* surface obtained by adding 10.2 Cl atoms per nm² to pristine Si(100) with tilted dimers in p(2×2) order, one impact of a neutral 25 eV H atom, polar angle 0°, aim 0.1 Å from highest Si, trajectory clearing Cl at 1.0 Å above the top by 1.85 Å and Si at the top by 0.10 Å, T_slab = 0 K, at F_max on the projectile: r2SCAN molecular dynamics (remark: the pseudopotentials make the closest collision's repulsion too low; one trajectory, not a mean) distance from the projectile to the nearest Si atom 0.70 Å, depth of the projectile (below the host's highest atom, negative above it) -0.67 Å, kinetic energy of the projectile 0.87 eV